Calculated properties

Compound; Symmetry; System; Method; Remark; Result
Mo3Ge2Si4; C222; -; DFT-PBEsol; -; calculated VBM–CBM gap 0.00 eV
Cu4GaY; Cmmm, no. 65; -; DFT-r2SCAN; -; E_form -0.33 eV/atom
Ag4Hf3Sc; I4mm, no. 107; -; DFT-r2SCAN; without LO-TO splitting; highest phonon wavenumber at q = 0 (without LO–TO splitting) 233 1/cm
AsCuHg; P6_3mc, no. 186; -; HSEsol; doubtful: it relaxed to a cell whose proportions differ from the given one's by over 8%; N(E) within ~0.2 eV of EF 0.168 states/eV per atom
CdSe2Te2Zn3; P3m1, no. 156; -; PET-MAD-S 1.6 (machine-learned potential); -; "G_VRH 21.18 GPa; polycrystalline Young's modulus (Hill) 55.42 GPa; c11 75.60 GPa; c12 33.20 GPa; c13 29.72 GPa; c33 99.55 GPa"
MgPt5; Cmmm, no. 65; uniaxial [100] strain of +1.5%; DFT-PBEsol; -; wavenumber of the lowest-lying optical phonon at the Brillouin zone centre (negative if imaginary) 91.64 1/cm
CsWBr6; R-3m; +4.5% biaxial strain in the (0001) plane; DFT (LDA); -; wavenumber of the lowest-lying optical phonon at the Brillouin zone centre (negative if imaginary) -29.49 1/cm
BeCdHgS3; Cm, no. 8; -; DFT-HSE06; -; calculated VBM–CBM gap 1.84 eV
AlGaN2; Pmmn, no. 59; -3% biaxial strain parallel to (100), zero out-of-plane strain; vdW-DF-C09; -; calculated VBM–CBM gap 2.17 eV
Mn2P; I4/mcm, no. 140; [001], [110] shear strain component = +3.6%; DFT-r2SCAN; -; wavenumber of the lowest-lying optical phonon at the Brillouin zone centre (negative if imaginary) 169.3 1/cm
TaNbMo2; F-43m; -; DFT-PBEsol; -; E_form -0.09 eV/atom
Ge2Si2Ti3V; Pmmm, no. 47; -; DFT-r2SCAN; -; V/N 14.8 Å³/atom